Calculations on a free-standing (001) slab of polar orthorhombic (Pca21) HfO$_2$ with 6 cation layers (polar direction c, strained -3% along both in-plane directions, compensating ions added per 25 Å² cell: 1 OH⁻ on the positive side, 1 H⁺ on the negative side) with r²SCAN+rVV10 (remark: not checked against measurements) yield a mean bond distance from O to its 2 nearest-neighbor cations at the surface the polarization points away from of 1.99 Å, a mean Bader charge q$_B$ of oxygen with 2 cation neighbours at the negatively polarised face of -1.25 e, a mean bond distance from O to its 3 nearest-neighbor cations at the surface the polarization points away from of 2.13 Å, a mean Bader charge q$_B$ of oxygen with 3 cation neighbours at the negatively polarised face of -1.34 e, a mean distance from OH to its 2 neighboring cations at the surface with negative polarization charge of 2.15 Å and an avg. Bader partial charge of OH (bound to 2 cations, negative polar surface) of -0.67 e.